[r2SCAN ΔSCF on HSE06 geometries] (001)Si/SiO2 structure (model no. 4), mean line of the regular Si atoms inside the Si in a stack (remark: one small model of the interface): Si 2p core-electron binding energy (CEBE) from the Si VBM, with one-line calibration to experiment = 99.32 eV
[ωB97X-D3(BJ)] gaseous Ga(OH2)⁺, singlet, cation of: aquagallium: harmonic vibrational frequency of mode 1 of 6 (ascending order) = 250 1/cm, harmonic vibrational frequency of mode 2 of 6 (ascending order) = 325 1/cm, harmonic vibrational frequency of mode 3 of 6 (ascending order) = 455 1/cm, harmonic vibrational frequency of mode 4 of 6 (ascending order) = 1644 1/cm, harmonic vibrational frequency of mode 5 of 6 (ascending order) = 3771 1/cm, harmonic vibrational frequency of mode 6 of 6 (ascending order) = 3858 1/cm
[rev-vdW-DF2] pristine Mo(110), ordered monolayer of the phosphonic acid C8H19O3P (R-PO(OH)2 → RPO3* + H2, R = octyl) (remark: this kind of calculation missed its lab check): surface coverage that minimizes the energy per molecule (out of 3.58, 4.09 and 4.77) = 3.58 molecules/nm²
[r2SCAN + SOC + Boltzmann transport with a constant mean free path] Au2 Sr3 [R-3, rhombohedral], r2SCAN-relaxed structure (remark: the same calculation in r2SCAN missed its lab check; the mean Hall coefficient's sign depends on the scattering that is assumed): weak-field ordinary Hall coefficient at 295 K with the magnetic field along the a axis = 8.66 ×10⁻¹⁰ m³/C, low-field ordinary Hall coefficient RH at 295 K for B ∥ c = -2.78 ×10⁻¹⁰ m³/C, direction-averaged ordinary low-field Hall coefficient RH at 295 K (negative for electrons) = 4.84 ×10⁻¹⁰ m³/C
[r2SCAN+rVV10] hydroxylated monoclinic ZrO2(-111), with 2.3 terminal OH, 2.3 bridging OH and 2.3 H2O per nm², reaction O-H* + HfCl4 → O-HfCl3* + HCl (first ligand exchange), 1.33 nm² supercell (remark: other bonds change too): ZPE(TS) − ZPE(adsorbed reactants) = -0.12 eV
[r2SCAN+rVV10//rev-vdW-DF2] surface reaction CH3C(C)C(CH)CH3* + O* ⟶ CH3C(C)C(C)CH3* + OH* on the Ru(10-11) slab (remark: the same calculation in rev-vdW-DF2 missed its lab check): reaction barrier referenced to the separately adsorbed reactants = 1.44 eV
[PBE0-D3(BJ)/SMD//B3LYP-D4] H3O⁺-promoted acid hydrolysis of the Si–N bond at the Si(NH2)2-NH unit of the silicon nitride model ring Si(NH2)2NH(SiH2NH)2 in water, 3 added explicit waters, c(etchant) = 1 mol/L, along the associative path (remark: this method missed its lab check): Gibbs energy ΔG at 25 °C of the third intermediate (an adduct) referenced to infinitely separated reactants = -59.1 kJ/mol, Gibbs free energy change from the separated reactants to the fourth intermediate (an adduct) at 25 °C = 0.6 kJ/mol, ΔG(INT5, adduct) at 25 °C relative to separated reactants = -16.0 kJ/mol, ΔG(TS6, Si–N cleavage) vs. separated reactants at 25 °C = -9.7 kJ/mol, G(product complex) − G(separated reactants) at 25 °C = -108.6 kJ/mol
[HSE06 on r2SCAN geometries] non-crystalline Ga-Zn oxide of metal composition Ga:Zn = 1:2, Zn atom (bonded to 5 O; 3.26 Å from the defect) at interstitial H (charge -1; as H on metal; nearest metals Zn at 1.6 Å, Zn at 1.8 Å, Ga at 2.8 Å, Ga at 2.9 Å and Ga at 3.1 Å) (remark: such values missed their lab check; a learned potential made the glass; usually not the lowest form at this charge): ⁶⁷Zn C_Q = 16.9 MHz
[r2SCAN-D4//ωB97X-D3(BJ)] gas-phase ion-pair formation e⁻ + SiHMe(OEt)2 → SiH(OEt)2⁺ + CH3⁻ + e⁻ (remark: not checked against measurements): Eth (thermochemical, 0 K) = 10.13 eV
[DD-PBE0 on HSE06 geometries] h-BN [P6_3/mmc, hexagonal], complex formed by a N vacancy and a H interstitial defect, at the measured lattice, charge -1, spin 1/2, about Cs symmetry, nucleus: B with 3 N at 1.42 to 1.46 Å, 2.62 Å from the atom with the most spin, mean of 2 alike: ¹¹B isotropic HFCC = 1.53 MHz, b(¹¹B) (A∥ = a + 2b) = 1.11 MHz, boron-11 quadrupole coupling constant (QCC) = 3.62 MHz, Voronoi atomic spin population ρ = 0.018 electrons
[RPBE//rev-vdW-DF2] the reaction IrF* → Ir* + F* on Ir(211) precovered with 7.3 CO per nm², 1.09 nm² cell (remark: the layer rearranges into a lower form than its reference; the layer has a lower arrangement that the search missed): ETS − E(separately adsorbed products) = 0.23 eV
[HSE06 on r2SCAN+rVV10 geometries] wz-GaN with a cation-site Er concentration of 50%, stress-free, single Ga24Er24N48 special quasirandom structure, collective polarization reversal through the hexagonal-BN-like intermediate (remark: not checked against measurements): polarization switching barrier = 149.1 meV per formula unit
[DFT (LDA)] oxygen-deficient ferroelectric o-phase ZrO2 (Pca2_1), uncompensated, O-site vacancy fraction 4.69%, Zr32O61 simulation cell under stress-free conditions, homogeneous 180° switching through the Pbcm structure with oxygen crossing the metal-atom planes (remark: the same calculation in r2SCAN+rVV10 missed its lab check; real films switch at far lower fields): homogeneous-switching coercive field from the path's steepest slope, forward = 10.9 MV/cm, backward intrinsic coercive field (maximum-slope estimate from the switching path) = 10.8 MV/cm
[DFT (r2SCAN)] interstitial H in amorphous In-Ga-Zn oxide (In:Ga:Zn = 3:1:1), charge +1, as a hydroxyl whose O is bonded to In at 2.27 Å, In at 2.28 Å, In at 2.62 Å, with the next O 2.93 Å from H (remark: a learned potential made the glass; this method's wavenumbers just missed their lab check): harmonic vibrational frequency of the O-H stretch = 3678 1/cm, interatomic distance of the O–H bond = 0.972 angstrom, H Bader charge = 0.58 e
[B3LYP-D4/C-PCM] the first transition state in the aqueous cleavage of the Si-H bond of Si(GeH3)(OH)2-H (a cluster model of SiGe) by F⁻, 3 further explicit waters, etchant at 1 mol/L, associative path; at this point: Si-F forms: Si–H_LG distance (LG: leaving group) = 1.508 angstrom, absolute value of the imaginary frequency = 120 1/cm, length of the forming Si–F bond = 2.111 angstrom, ∠(forming bond, bond to LG) = 177 deg
[rev-vdW-DF2] clean 2×1-reconstructed Si(001) surface, band of the Si-H stretch of SiH bonded to three Si (one mode per cell) at the reacting site after the step SnH4(g) → SnH3* + H* (at the two atoms of one dimer (bare Si and bare Si)), cell area 2.4 nm² (remark: the product may have lower forms): mean bond length ⟨r⟩ of the stretching bonds = 1.506 angstrom
[DFT (r2SCAN)] Mo1 Ni1 P1 [P-62m, hexagonal], r2SCAN-relaxed structure: ρλ along the a axis at constant λ = 16.1 ×10⁻¹⁶ Ω m², resistivity–mean free path product for transport along c, constant-λ approximation = 17.3 ×10⁻¹⁶ Ω m², ρλ product (constant mean free path, from the direction-averaged conductivity) = 16.5 ×10⁻¹⁶ Ω m²
[DFT (r2SCAN)] a-InGaZnO4 (low density, 5.24 g/cc), O atom (bonded to 2 In and 1 Zn; 3.57 Å from the defect) at an O vacancy (charge 0; the missing O was bonded to 1 In, 1 Ga and 1 Zn; nearest metals In at 1.4 Å, Ga at 1.4 Å, Zn at 2.6 Å, Zn at 3.4 Å and Zn at 3.5 Å) (remark: such values missed their lab check; a learned potential made the glass): ¹⁷O quadrupole coupling C_Q (eQV_zz/h) = 4.02 MHz, electric field gradient asymmetry parameter = 0.59
[binary-encounter-Bethe (BEB) theory on Hartree-Fock orbitals with an ωB97M-V threshold] gaseous MnMe(CO)4, name: tetracarbonyl(methyl)manganese (remark: not checked against measurements; Hartree-Fock's electronic state may differ from DFT's): Maxwellian-averaged ionization rate coefficient at an electron temperature of 2 eV = 3.7e-16 m³/s, Maxwellian-averaged ionization rate coefficient at an electron temperature of 3 eV = 2.5e-15 m³/s, Maxwellian-averaged ionization rate coefficient at an electron temperature of 5 eV = 1.6e-14 m³/s, Maxwellian-averaged ionization rate coefficient at an electron temperature of 10 eV = 8.9e-14 m³/s
[ωB97M-V//ωB97X-D3(BJ)] gaseous ScS, name: scandium monosulfide: cation relaxation energy (E_relaxed − E_neutral geometry) = -0.03 eV, ΔE for anion relaxation from the neutral equilibrium structure = -0.05 eV
[scalar-relativistic r2SCAN] Zn + Sr system (two neutral atoms in free space), energetically most favorable electronic state identified: energy gap between the two lowest electronic configurations found at 1.5 Å = 0.78 eV, energy gap between the two lowest electronic configurations found at 1.6 Å = 0.63 eV, energy gap between the two lowest electronic configurations found at 1.8 Å = 0.29 eV, energy gap between the two lowest electronic configurations found at 2 Å = 0.05 eV, energy gap between the two lowest electronic configurations found at 2.2 Å = 0.39 eV, energy gap between the two lowest electronic configurations found at 2.4 Å = 0.40 eV
[hybrid DFT (HSE06)] wurtzite AlN with La on 16.7% of the cation sites, stress-free, one quasi-random Al40La8N48 cell (remark: the same calculation in r2SCAN+rVV10 missed its lab check): kt2 (electromechanical coupling) = 3.9 %
[r2SCAN + SOC + Boltzmann transport with a constant mean free path] Ni2 P1 Sn1 [Pnma, orthorhombic], structure optimized with r2SCAN, axes chosen so that a > c > b (remark: the same calculation in r2SCAN missed its lab check; so anisotropic that a polycrystal's value can lie far from the mean): apparent carrier density 1/(e·abs(⟨RH⟩)) at 295 K = 4.22 ×10²² cm⁻³, Hall mobility μH at 295 K per nanometer of mean free path = 0.946 cm²/Vs
[r2SCAN+rVV10//rev-vdW-DF2] TaN(10-11) surface reaction Ta(CH3O)2(NH)* → Ta(CH3O)2N* + H* (ε phase, N-terminated slab) (remark: the same calculation in rev-vdW-DF2 missed its lab check): activation energy (Ea) relative to the adsorbed reactant state = 1.02 eV
[harmonic transition-state theory on optB88-vdW//rev-vdW-DF2] reaction Mo((CH3)3CN)2* → Mo(CH3C(CH2)(CH3)N)((CH3)3CN)* + H* on Si-terminated tetragonal MoSi2(112) (remark: the same calculation in rev-vdW-DF2 missed its lab check on barriers): log10 of the forward rate constant in s⁻¹ at 200 °C = -5.5, log10 of the forward rate constant in s⁻¹ at 300 °C = -2.3, log10 of the forward rate constant in s⁻¹ at 400 °C = 0.0, base-10 logarithm of the per-site reverse rate constant in s⁻¹ at 300 °C and unit coverages = -7.8
[r2SCAN+rVV10] polar orthorhombic (Pca21) ZrO2 with Si on 6.25% of the cation sites, (111) film at +1% biaxial strain, one quasi-random Zr30Si2O64 cell, lowest unconstrained path found for polarization reversal in 32 formula units (remark: not checked against measurements; the polar phase is strongly distorted; the path passes a structure below both polar states): polarization switching barrier = 4.0 meV per formula unit
[DFT (r2SCAN)] α-quartz SiO2 [P3_221, trigonal], F incorporated on the O sublattice, N↑ − N↓ equivalent to 1 μB at q = 0 and 0 μB at q = -1, higher-lying local minimum at q = -1 (remark: one charge is never the lowest (negative U); such values missed their lab check): spectral width of the emission at T = 0 K (h⁺ capture, initial q = -1) = 0.68 eV
[r2SCAN ΔSCF on r2SCAN+rVV10 geometries] hydroxylated α-Al2O3(0001) surface with 15.3 bridging OH groups per nm², F atom (bonded to Zr) of intact adsorbed ZrF4, at a coverage of 0.73/nm² (remark: its lab check passed, but had no case like this): F 1s binding energy (referenced to the vacuum level of the adsorbate-free surface, calibrated to one measured line) = 687.67 eV
[DFT (r2SCAN)] a-In–Ga–Zn–O with cation ratio In:Ga:Zn = 1:2:1, Ga atom (bonded to 4 O; 3.71 Å from the defect) at interstitial H (charge -1; as a hydroxyl; nearest metals In at 2.6 Å, Ga at 2.6 Å, In at 2.6 Å, Ga at 2.9 Å and Ga at 3.3 Å) (remark: such values missed their lab check; a learned potential made the glass; metals trap two of the electrons, and in HSE06 such forms are almost never as stable as charge +1; includes a lasting rearrangement of the glass): ⁷¹Ga quadrupolar coupling constant C_Q = -16.5 MHz, electric field gradient asymmetry parameter = 0.51
[rev-vdW-DF2] reaction dmap* → CH3N(CH2)CH2CH(CH3)O* + H* on Ni(111), dmap: 1-dimethylamino-2-propoxide (remark: this method missed its lab check): activation energy (Ea) relative to the adsorbed reactant state = 0.88 eV
[r2SCAN-D4//ωB97X-D3(BJ)] gas-phase dissociation AlMe3(NHMe2) → AlMe2(NHMe2) + CH3 (remark: not checked against measurements): bond strength (BDE, 0 K) = 3.38 eV
[LDA on r2SCAN+rVV10 geometries] unsupported (100) nanosheet comprising 8 cationic layers of t-Hf0.5Zr0.5O2 (P42/nmc), indices based on a 3.6 × 3.6 × 5.2 Å unit cell, layered Hf/Zr ordering, 5 adsorbed H2O per face, 37 Å² surface cell (remark: not checked against measurements; some molecules are loosely bound and turn easily; sensitive to the arrangement of H): abs. face-to-face vacuum-level offset = 0.59 eV